DFT results

crystal  symmetry  theory  remark  net magnetization [μ_B/atom]
Sc17Mo3TcO36  P1  DFT-r2SCAN  the magnetic order is undecided  0.0
Ti2AuN MAX phase  -  DFT-r2SCAN  -  0.0
ScRu2Sb  Fm-3m  r2SCAN+rVV10  -  0.0
Ba31O30(OH)Br  P1  DFT-r2SCAN  -  0.0
Hf9Os4B  P6_3/mmc  DFT-r2SCAN  -  0.0
PrMgPt  P-62m  DFT-r2SCAN  4f moments left out  0.0
Hf18C12Te5  P-31m  DFT-r2SCAN  -  0.0
SrCuAs  P2_13  DFT-r2SCAN  -  0.0
SrPb2Bi2  Cmcm  r2SCAN+rVV10  -  0.0
Sr2CoRuO6  C2/m  DFT-r2SCAN  -  0.0
Ba4Ag3Si20  P-43n  DFT-r2SCAN  -  0.0
Na3Ni2TaO6  C2/m  r2SCAN+U+rVV10  the magnetic order is undecided  0.3
Zr3GeO7  C2/c  r2SCANh  -  0.0
CrMoAs22Te12Se24  P1  r2SCAN+rVV10  the magnetic order is undecided  0.1
Ca4Sc3Ir2O4  I4/mmm  DFT-r2SCAN  -  0.0
Ba3CuV4(PO4)8  P1  r2SCAN+U  the magnetic order is undecided  0.1
Ir2Te3Se3  P2_1  r2SCAN+rVV10  -  0.0
CsThAgPo3  P2_1/m  r2SCAN+rVV10  -  0.0
RbK2Tl2In2I7  I4/mmm  DFT-r2SCAN  -  0.0
Fe9Ni16Hg4Bi  P4/mmm  DFT-r2SCAN  the magnetic order is undecided  1.2
NbW3  Cmcm  DFT-r2SCAN  -  0.0
BaTi30Tc28  P4/mmm  DFT-r2SCAN  -  0.0
LiP3H2  Cc  HSEsol  -  0.0
Pt2Cu  Pnma  r2SCAN+rVV10  -  0.0
NdCoSiF  P4/nmm  DFT-r2SCAN  4f moments left out  0.0
NbTeSeBr2  P-1  r2SCAN+D4  -  0.0
Tl2Ta4O11  C222_1  DFT-r2SCAN  -  0.0
Na2LuScO4  C2/m  r2SCAN+rVV10  -  0.0
MnAg3Au2  C2/m  DFT-r2SCAN  -  0.0
Pb2Zr4N3  R-3m  r2SCANh  -  0.0
Gd2MgB4O10  P2_1/c  DFT-r2SCAN  -  0.0
Li2Pt6Ru3IrO12  P312  DFT-r2SCAN  -  0.0